First-principles data

Within r²SCAN+rVV10, LaYH4Cl2 in R3m is found to have a density of 3.97 g/cc, an energy relative to competing phases of 31 meV atom⁻¹ and a cohesive energy Ec of 3.99 eV/atom.
Within r²SCAN+rVV10, CsMn₂SbS in Cmcm is found to have an enthalpy of formation of -0.85 eV/atom.
Within GGA-PBE, Ba(BrO3)2 in C2/c is found to have a density of 3.74 g/cc, an energy relative to competing phases of 56 meV atom⁻¹ and a cohesive energy Ec of 3.30 eV/atom.
LiHCl₂ in P4̄2₁m was studied in r²SCAN+rVV10, where its volume equals 17.8 Å^3/atom.
RbCoS₂ in I4̄2d was studied in r²SCAN, where its volume equals 24.0 Å^3/atom.
Within r²SCAN, Sr₂FeSbO₆ in C2/m is found to have a density of 5.98 g/cc, an energy relative to competing phases of -29 meV atom⁻¹ and a cohesive energy Ec of 5.17 eV/atom.
LiLa₂CoO₆ in R3̄ (double counting: following, kelvin: 600) was studied in PBEsol+DMFT at 600 K, where its magnetic-ion contribution to the states at the poorer edge of that gap equals 50 %.
alpha-MgH2 in P42/mnm was studied in GGA-PBE, where its density equals 1.42 g/cc, its energy relative to competing phases equals -182 meV atom⁻¹ and its cohesive energy Ec equals 2.19 eV/atom. As measured, it has a density of 1.45 g/cm³ (tetragonal, 298 K) and a cohesive energy of 2.27 eV per atom.
Within r²SCAN+D4, As₂Te in P2/c is found to have a volume of 30.5 Å^3/atom.
potassium metagallate in I4̄2d was studied in r²SCAN, where its enthalpy of formation equals -2.04 eV/atom.
double perovskite Ba₂CdTeO₆ was studied in r²SCAN, where its total magnetic moment per atom equals 0.00 μ_B/atom.
Within PET-OMAD, Reuss's bound at 300 K (on a structure that the potential relaxed and DFT didn't), barium metatantalate in Fm3̄m is found to have a Reuss bulk modulus at room temperature from a machine-learning interatomic potential of 199 GPa.
Within r²SCAN, Fe₃Co₅C in R3m is found to have a total magnetic moment per atom of 1.79 μ_B/atom.
Within r²SCAN, Ta₂AuBe₃ in P6₃/mmc is found to have an enthalpy of formation of -0.21 eV/atom.
Within r²SCAN+rVV10, Cs₂MnTe₂ in Ibam is found to have a maximum local moment m_max of 4.33 Bohr magnetons, a μ_0M_s of 0.00 T and an energy by which FM order is favored over the best competing order of -95 meV per magnetic atom.
CsKBi₄ in P6₃mc was studied in r²SCAN, where its enthalpy of formation equals -0.33 eV/atom.
Within GGA-PBE, EuBi₂O₄I in P4/mmm is found to have a total magnetic moment per atom of 0.00 μ_B/atom.
Tl₂PdTe₂ in Pbam was studied in r²SCAN+rVV10, where its total magnetic moment per atom equals 0.00 μ_B/atom.
Within r²SCAN+U, LiV₃O₄ in Pmmm is found to have a volume of 9.4 Å^3/atom.
Within r²SCAN, Li₂FeTe₂ in Ibam is found to have an enthalpy of formation of -0.71 eV/atom.
Hf₄ZrSn₂Sb₂ in Cmcm was studied in r²SCAN+rVV10, where its total magnetic moment per atom equals 0.00 μ_B/atom.
Within r²SCAN, BaCu₂P₄ in Cmce is found to have a density of 4.87 g/cc, an energy relative to competing phases of 35 meV atom⁻¹, a cohesive energy Ec of 3.89 eV/atom and a density of states at the Fermi level of 0.10 per eV per atom.
Within PBEsol, harmonic, rubidium tetrafluoroborate in R3m is found to have a minimum PBEsol ω_opt at Γ (< 0 if imaginary) of 48 1/cm, an ω_max(Γ) (PBEsol, no NAC) of 1045 1/cm, a PBEsol-calculated frequency of the lowest-lying cell-doubling phonon (negative for an unstable mode) of -12 1/cm and a highest phonon frequency calculated with PBEsol of 1125 1/cm.
Within r²SCAN, Zr3Fe2Ge3 in Cmcm is found to have an enthalpy of formation of -0.63 eV/atom.